{"formula": "HgAg₄Ge₂S₇", "sg": "#9", "xc": "r2SCAN+SOC", "formation energy per atom [eV per atom]": -0.32}
{"formula": "Pt5NiGeSi2", "sg": "Amm2", "xc": "DFT-HSE06", "remark": "doubtful: it includes the strain energy of another functional's geometry", "formation energy per atom [eV per atom]": -0.67}
{"formula": "AlPt₂ScCa", "sg": "#119", "xc": "vdW-DF-cx", "remark": "doubtful: it includes the strain energy of another functional's geometry", "formation energy per atom [eV per atom]": -1.00}
{"formula": "Hf₈B₃C₅", "sg": "#139", "xc": "DFT-PBEsol", "formation energy per atom [eV per atom]": -0.79}
{"formula": "AlCuNb", "sg": "#107", "xc": "MS1", "remark": "doubtful: it includes the strain energy of another functional's geometry", "formation energy per atom [eV per atom]": -0.27}
{"formula": "Mg2VO4", "sg": "Fd-3m", "xc": "DFT-PBEsol", "formation energy per atom [eV per atom]": -2.63}
{"formula": "Zr2Ti3VN8", "sg": "Cm", "xc": "r2SCAN+D3(BJ)", "formation energy per atom [eV per atom]": -1.70}
{"formula": "Ag₂SrBaSb₂Se₆", "sg": "#6", "xc": "DFT-HSE06", "formation energy per atom [eV per atom]": -0.88}